First-principles data

| Compound | Symmetry | System | Theory | Remark | Total spin magnetic moment of the cell [μ_B] | Highest spin moment of any atom [μ_B] |
|---|---|---|---|---|---|---|
| CuLaOSe | P4/nmm | Zr-on-La substitution (Zr_La), 1 in 8 | PBEsol | doubtful: the moment doesn't fit the electron count, so bands are partly filled on this k-mesh | 0.704 | 0.280 |
| YAl3O6 | R3 | neutral Al vacancy (site 2 of 3), 40-atom cell | revTPSS | - | 3 | 0.327 |
| HfO4Ti | P2_12_12 | Ta-on-Hf substitution (Ta_Hf), 1 in 4 | PBE0 | doubtful | 0.000 | 0.058 |
| Al4As3Bi | P3m1 | neutral As vacancy (site 1 of 3), 32-atom cell | PBEsol | doubtful: the moment doesn't fit the electron count, so bands are partly filled on this k-mesh | 0.506 | 0.056 |
| I4LiNa3 | P-43m | Mg-on-Li substitution (Mg_Li), 1 in 4 | PBEsol | doubtful: the moment doesn't fit the electron count, so bands are partly filled on this k-mesh | 0.750 | 0.212 |
| 2H-AgGaO2 | P6_3/mmc | N-on-O substitution (N_O), 25% N | PBE+D3 | - | 1 | 0.796 |
| calcite-type AlBO3 | R-3c | Si substituting for Al, 1 in 8 | PBE | - | 0.998 | 0.365 |
| O8Ti3Zr | P2 | neutral Ti self-interstitial (Ti_i), 24-atom cell | r2SCAN | - | 2 | 0.611 |
| Al4Se3S | P3m1 | Zn substituting for Al (site 2 of 4), 1 in 16 | r2SCAN+D3(BJ)-ATM | doubtful: the moment doesn't fit the electron count, so bands are partly filled on this k-mesh | 0.556 | 0.026 |
| HfPtSe6Sn | P3m1 | neutral vacant Sn site (Vac_Sn), 36-atom cell | r2SCAN+D3(BJ) | doubtful | 0.224 | 0.207 |
| InLiO | P4/mmm | Co-on-Li substitution (Co_Li), 25% Co | WC | - | 0.999 | 0.907 |
| LaO8Ta2Y | P2 | W-on-Ta substitution (W_Ta) (site 1 of 2), 1 in 4 | LDA | - | 1 | 0.614 |